revPBE+D3 gives PbTaSe2 (P-6m2) a magnetization M of 0.00 Bohr magnetons per atom.
As measured, CaB6 (Pm-3m) has a Young's modulus of 452 GPa (CaB6 type). BLYP predicts that CaB6 (Pm-3m) has an isotropic modulus of rigidity of 84.5 GPa, an aggregate Young's modulus of 212 GPa, a Poisson's ratio (polycrystalline average) of 0.255, an elastic constant C11 of 418 GPa, an elastic constant C12 of 7.4 GPa and an elastic constant C13 of 7.4 GPa.